the study of doping limits (r2SCAN, against HSE06's band edges) predicts that AgZn3GaSe5 (P1) has an n-type doping limit below the conduction band minimum of 0.541 eV and a p-type pinning level E_pin − E_VBM of 0.47 eV.